First-principles data

Compound & Space group & Functional & Remark & Magnetic moment [μ_B/atom] \\
\hline
LiMgBeSi2B11 & Cmc21 & DFT (r2SCAN) & - & 0.0 \\
Mg$_{2}$NiIr$_{2}$Ga & Cmcm, #63 & DFT (r2SCAN) & - & 0.0 \\
PmAlO3 & Pnma & BEEF-vdW & 4f moments left out & 0.0 \\
Ni$_{3}$Pt$_{3}$GeSi$_{2}$ & P$\bar{6}$2m, #189 & DFT (r2SCAN) & - & 0.0 \\
Cu$_{8}$Ni$_{4}$Fe$_{3}$AlS$_{16}$ & P$\bar{4}$, #81 & DFT (r2SCAN) & the magnetic order is undecided & 0.0 \\
ZrNbNi$_{6}$ & Pmm2, #25 & DFT (r2SCAN) & - & 0.0 \\
LiZn$_{2}$BS$_{4}$ & Pna2$_{1}$, #33 & hybrid DFT (HSE06) & - & 0.0 \\
InGaO$_{3}$ & R3m, #160 & DFT (r2SCAN) & - & 0.0 \\
calcium arsenate & R$\bar{3}$c, #167 & DFT (r2SCAN) & - & 0.0 \\
Ag$_{2}$Ti$_{4}$O$_{9}$ & P$\bar{3}$c1, #165 & DFT-PBEsol & - & 0.0 \\
Ba$_{2}$BiScO$_{6}$ & Fm$\bar{3}$m, #225 & DFT-PBEsol & - & 0.0 \\
Mn$_{2}$Co$_{5}$Ir$_{13}$ & Cm, #8 & DFT (r2SCAN) & the magnetic order is undecided & 0.3 \\
Gd$_{15}$TiO$_{24}$ & C2, #5 & DFT (r2SCAN) & the magnetic order is undecided & 0.5 \\
rhodium & Amm2, #38 & DFT (r2SCAN) & - & 0.0 \\
FeGaSi & Pmmm, #47 & r2SCAN+rVV10 & - & 0.0 \\
Ca$_{24}$Sn$_{4}$O$_{31}$S & P4mm, #99 & r2SCANh & - & 0.0 \\